{"compound": "gaseous Ir(C5Me5)(CO)", "system": "name: carbonyl(pentamethylcyclopentadienyl)iridium", "method": "binary-encounter-Bethe (BEB) theory on Hartree-Fock orbitals with an ωB97M-V threshold", "remark": "not checked against measurements; Hartree-Fock's electronic state may differ from DFT's; a ground state's spin is unsure", "total electron ionization (EI) cross-section maximum [Å²]": 31.6, "electron ionization (EI) cross-section peak energy [eV]": 76}
{"compound": "gaseous InCl2(NSi2H6)", "system": "name: dichloro(disilylamido)indium", "method": "binary-encounter-Bethe (BEB) theory on Hartree-Fock orbitals with an ωB97M-V threshold", "remark": "not checked against measurements", "total electron ionization (EI) cross-section maximum [Å²]": 18.9, "electron ionization (EI) cross-section peak energy [eV]": 71}
{"compound": "gaseous GeCl4(NH3)", "system": "name: amminetetrachlorogermanium", "method": "binary-encounter-Bethe (BEB) theory on Hartree-Fock orbitals with an ωB97M-V threshold", "remark": "not checked against measurements", "total electron ionization (EI) cross-section maximum [Å²]": 18.0, "electron ionization (EI) cross-section peak energy [eV]": 71}
{"compound": "gaseous ZnF2", "system": "name: zinc difluoride", "method": "binary-encounter-Bethe (BEB) theory on Hartree-Fock orbitals with an ωB97M-V threshold", "remark": "not checked against measurements", "total electron ionization (EI) cross-section maximum [Å²]": 4.78, "electron ionization (EI) cross-section peak energy [eV]": 128}